Calculated properties

Q: What does r²SCAN give for Ba3 O9 Ti2 Zr1 (Amm2) (remark: doubtful)?
A: The harmonic mean of the directional hole effective masses is 1.453 m₀.

Task: estimate the GGA-PBE result for Cl6 Sn1 Tl2 (Fm-3m) (-0.8% (110) biaxial strain) (remark: doubtful).
Answer: harmonic mean of the directional hole effective masses 1.772 m₀

Q: What does GLLB-SC give for As2S3 (P-1)?
A: The harmonic mean of the directional hole effective masses is 1.253 m₀.

Task: estimate the GGA-PBE result for I1 Na1 (Fm-3m).
Answer: harmonic mean of the directional hole effective masses 0.817 m₀

Task: estimate the DFT-LDA result for an isolated sheet of Hf1 S4 Zr1 (-1% in-plane biaxial strain).
Answer: harmonic mean of the directional hole effective masses 0.224 m₀

Q: What does GGA-PBEsol give for SnSi3O8 (P2/m) (-1.5% uniaxial strain along [001])?
A: The harmonic mean of the directional hole effective masses is 1.288 m₀, the energy relative to the unstrained structure is 1.646 meV/atom and the longitudinal stress in uniaxial tension (+) or compression (−) is -3.786 GPa.

Task: estimate the LAK result for Hf1 O6 Pb2 Sn1 (C2/m).
Answer: harmonic mean of the directional hole effective masses 1.088 m₀

Q: What does PBE+D3(BJ) give for Ge2 N4 Si1 (Cc) ((001) biaxial strain, ε∥ = -1.5%, ε⊥ = 0) (remark: doubtful)?
A: The harmonic mean of the directional hole effective masses is 1.387 m₀.

Q: What does DFT-LDA give for Ge1 Mg1 O3 (P4mm) (1 GPa) (remark: doubtful)?
A: The harmonic mean of the directional hole effective masses is 1.129 m₀.

Task: estimate the r²SCAN+rVV10 result for Al2 O6 Sr1 Ti1 (P4/mmm).
Answer: harmonic mean of the directional hole effective masses 0.668 m₀

Task: estimate the GGA-PBEsol result for C2 Si1 Zr1 (P3m1) (P3m1-type order, 38% pairs of dissimilar atoms).
Answer: harmonic mean of the directional hole effective masses 0.459 m₀ and energy relative to the P63mc ordering -37.68 meV/atom

Q: What does GGA-PBE give for SnTiSi2O8 (Cmmm)?
A: The harmonic mean of the directional hole effective masses is 1.585 m₀, the G_VRH is 132.6 GPa and the polycrystalline Young's modulus (Hill) is 333.5 GPa.

Task: estimate the DFT-LDA result for Mo1 Na2 O6 Ti1 (R3) (+3% (0001) biaxial strain) (remark: doubtful).
Answer: harmonic mean of the directional hole effective masses 2.590 m₀

Task: estimate the GGA-PBE result for Ge2 Mg1 N4 Pb1 (Cm) (remark: doubtful).
Answer: harmonic mean of the directional hole effective masses 1.073 m₀

Q: What does PBE+D3(BJ) give for Mo2Se3Te (P3m1) (-1% biaxial strain in the (0001) plane)?
A: The harmonic mean of the directional hole effective masses is 1.352 m₀, the energy relative to the unstrained structure is 2.821 meV/atom and the mean biaxial stress (tension positive) is -2.107 GPa.

Task: estimate the GGA-PBEsol result for Ge1 O4 Zr1 (I-4m2) (remark: doubtful).
Answer: harmonic mean of the directional hole effective masses 5.960 m₀

Task: estimate the r²SCAN result for Ag3 Se2 Tl1 (C2/m).
Answer: harmonic mean of the directional hole effective masses 0.348 m₀

Task: estimate the mBJ result for Hf1 O8 Si1 Ti2 (C2/m).
Answer: harmonic mean of the directional hole effective masses 2.690 m₀

Task: estimate the GFN1-xTB (tight binding) result for B3 N2 P1 (Imm2) (remark: doubtful).
Answer: harmonic mean of the directional hole effective masses 0.474 m₀

Q: What does DFT-LDA give for PbHg4S5 (Imm2) (+1% biaxial strain in the (100) plane)?
A: The harmonic mean of the directional hole effective masses is 2.094 m₀.

Q: What does GGA-PBEsol give for Ge1 Si1 (R-3m) (+0.75% (0001) biaxial strain)?
A: The harmonic mean of the directional hole effective masses is 0.095 m₀, the energy relative to the unstrained structure is 1.438 meV/atom and the mean biaxial stress (tension positive) is 1.415 GPa.

Q: What does GGA-PBE give for Lu2Si3O9 (P63/mcm) (remark: doubtful)?
A: The harmonic mean of the directional hole effective masses is 3.342 m₀.

Task: estimate the r²SCAN+D3(BJ)-ATM result for Ga3 O6 Y1 (R3) (remark: doubtful).
Answer: harmonic mean of the directional hole effective masses 2.767 m₀

Task: estimate the rSCAN result for H2 K1 O3 P1 S1 (Cm) (+3% (100) biaxial strain) (remark: doubtful).
Answer: harmonic mean of the directional hole effective masses 7.421 m₀